First-principles data

formula & space group & functional & transverse speed of sound in a polycrystal [km/s] & elastic Debye temperature [K] \\
\hline
monoclinic Sc$_{2}$SnSe$_{3}$S & Cm, no. 8 & PET-OMat-S (machine-learned potential) & 2.284 & 254.8 \\
monoclinic YSc$_{2}$In$_{3}$Se$_{6}$ & C2/m, no. 12 & MACE-MPA-0 (machine-learned potential) & 2.124 & 233.4 \\
tetragonal LaY$_{2}$AlN & P4/mmm, no. 123 & DFT-PBEsol & 3.324 & 387.1 \\
monoclinic Sn4AsIBr4 & Cm, monoclinic & DFT-PBEsol & 1.343 & 138.8 \\
orthorhombic Na$_{4}$AuBr$_{3}$ & Cmmm, no. 65 & DFT-PBEsol & 1.619 & 181.0 \\
tetragonal CdGdPtGe$_{2}$ & I$\bar{4}$m2, no. 119 & DFT-PBEsol & 1.992 & 248.5 \\
tetragonal Cs$_{3}$RbMg$_{4}$Bi$_{4}$ & I4mm, no. 107 & MACE-MPA-0 (machine-learned potential) & 1.423 & 138.6 \\
monoclinic InAl$_{2}$P$_{2}$Sb & Cm, no. 8 & PET-OMat-S (machine-learned potential) & 2.848 & 321.0 \\
orthorhombic NaGaSSe & I2$_{1}$2$_{1}$2$_{1}$, no. 24 & DFT-PBEsol & 1.700 & 197.0 \\
Sr2Ca2Mg2Sb3As & Cm & DFT-PBEsol & 2.331 & 248.8 \\
orthorhombic YScSn$_{2}$ & Amm2, no. 38 & DFT-PBEsol & 2.354 & 268.0 \\
triclinic Ba$_{2}$CuAgO$_{8}$ & P1, no. 1 & LC-ωPBE & 1.993 & 270.9 \\
monoclinic Hg$_{4}$STe$_{2}$Se & Cm, no. 8 & DFT-PBEsol & 1.288 & 138.1 \\
hexagonal Fe$_{3}$MgSn$_{2}$ & P6/mmm, no. 191 & DFT-PBEsol & 2.875 & 371.2 \\
triclinic CsYIn$_{2}$Br$_{3}$Cl$_{3}$ & P1, no. 1 & DFT-HSE06 & 0.788 & 77.00 \\
monoclinic MnCoNi$_{3}$ & Cm, no. 8 & MACE-MPA-0 (machine-learned potential) & 3.195 & 471.6 \\